Tc₂YNaO₆ in Pmc2₁, #26 by a switching path (energies and Berry phases in r²SCAN) => ideal switching field 45.9 MV/cm